{"compound": "Ca2Pd3Ga4Al", "space_group": "No. 115", "method": "DFT-r2SCAN", "reflectance (λ = 450 nm) [%]": 55, "reflectance (λ = 550 nm) [%]": 67, "reflectance (λ = 633 nm) [%]": 76, "reflectance (λ = 650 nm) [%]": 77}
{"compound": "Ni5Pd2", "space_group": "No. 72", "method": "DFT-r2SCAN", "net magnetic moment μ [μ_B/atom]": 0.6}
{"compound": "YScMg4", "space_group": "F-43m", "method": "DFT-r2SCAN", "unscreened Drude plasma frequency ħω_p [eV]": 3.90, "ħω of the lowest plasmon [eV]": 11.34, "−ε1/ε2 at 633 nm": 0.07, "total solar absorptance of an opaque surface [%]": 36, "daylight transmittance of a 10 nm film [%]": 34, "mean imaginary dielectric constant ε₂ due to interband transitions at wavelengths of 800 to 2500 nm": 37}
{"compound": "Zr3Pt3ZnAl2", "space_group": "No. 38", "method": "DFT-r2SCAN", "NN Pt–Al separation [Å]": 2.54, "NN Pt–Zn separation [Å]": 2.65, "NN Zr–Pt separation [Å]": 2.81}